DFT results

| Compound | Symmetry | Method | Bulk modulus [GPa] |
|---|---|---|---|
| Mg₂FeV₃O₁₁ (magnesium iron vanadium oxide) | P1̄ | r2SCAN+U | 125 |
| InV(PO4)2 | C2/m | r2SCAN+U | 110 |
| Sr₂TaPt₇P₃ (strontium tantalum platinum phosphide) | I4̄m2 | r2SCAN | 155 |
| LaSc₂Ga₆ intermetallic | P6/mmm | r2SCAN | 79 |
| CsRhF₄ (cesium rhodium fluoride) | P1̄ | r2SCAN | 22 |
| LuRu₄B₄ (lutetium ruthenium boride) | I4₁/acd | r2SCAN | 262 |
| BaAg₂GaSe₄ (barium silver gallium selenide) | I222 | r2SCAN+rVV10 | 49 |
| Zn₂AuGaTe₄ (zinc gold gallium telluride) | I4̄2m | r2SCAN+rVV10 | 55 |
| VMo2NiP4 | P-3m1 | r2SCAN | 177 |
| YMgIn intermetallic | P6₃/mmc | r2SCAN | 58 |
| ordered Sr₂.₅Ca₂.₅Mg | C2/m | r2SCAN | 16 |
| V₂Mo₁₃ intermetallic | P1̄ | r2SCAN | 264 |
| Nb₂Ru₃In intermetallic | P4/mmm | r2SCAN | 215 |
| ScAgIn | P63/mmc | r2SCAN | 82 |
| Ba₂Ca₂BiSbS | I4mm | r2SCAN+rVV10 | 38 |
| PtSnGe (platinum tin germanide) | F4̄3m | r2SCAN | 116 |